DFT results

Q: What does PBE+U give for β-TeVO4?
A: The highest spin moment of any atom is 1.060 μ_B.

Q: What does vdW-DF give for Sr2LaRuO6 (R-3) ((11-20)-plane biaxial strain: -1.5%)?
A: The highest spin moment of any atom is 1.931 μ_B.